With DFT (LDA), we obtain for BaPb₂Te₃ [P-3m1] a hole mass (harmonic mean over directions) of 0.232 m_e, a shear modulus (Hill average) of 23.17 GPa, a Young's modulus (Hill average) of 59.14 GPa, an elastic constant C11 of 72.76 GPa and an elastic constant C12 of 21.06 GPa.
With r2SCAN+D3(BJ), we obtain for Rb₂KCu₃As₂ [R-3m] a hole mass (harmonic mean over directions) of 1.099 m_e.
With r2SCAN+rVV10, we obtain for C₅FeO₅ [C2/c] (external pressure of 1 GPa) (remark: doubtful) a hole mass (harmonic mean over directions) of 5.486 m_e.
Calculations on BeHgGe₂P₄ [Aem2] with DFT (r2SCAN) yield a hole mass (harmonic mean over directions) of 0.214 m_e and an energy relative to the I-4 order of 27.87 meV/atom.
Calculations on CsLi₂Cl₃ [P-4m2] with DFT (r2SCAN) (remark: doubtful) yield a hole mass (harmonic mean over directions) of 2.176 m_e.
With rev-vdW-DF2, we obtain for C₂H₆Hg [P2₁/c] (external pressure of 1 GPa) (remark: doubtful) a hole mass (harmonic mean over directions) of 1.779 m_e.
With rev-vdW-DF2, we obtain for AlInTe3 [R3m] a hole mass (harmonic mean over directions) of 0.416 m_e.
With DFT-PBEsol, we obtain for Cu₂ZnGa₂S₅ [Cm] ((010) biaxial strain, ε_∥ = +2.4%, ε_⊥ = 0) (remark: doubtful: the gap is so narrow that the bands may be inverted) a hole mass (harmonic mean over directions) of 0.714 m_e.
With DFT-PBEsol, we obtain for RbLi₂BrCl₂ [Immm] (remark: doubtful) a hole mass (harmonic mean over directions) of 1.396 m_e.
With DFT (LDA), we obtain for Mg₂CdZnS₄ [P3m1] a hole mass (harmonic mean over directions) of 0.597 m_e.
Calculations on C10H8Br2F2N2Pd [P-1] with HISS+SOC (remark: doubtful) yield a hole mass (harmonic mean over directions) of 1.690 m_e.
Calculations on Ga₃Al₂P₄Sb [R3m] with LAK yield a hole mass (harmonic mean over directions) of 0.225 m_e and a median energy of the optical transitions of 4.897 eV.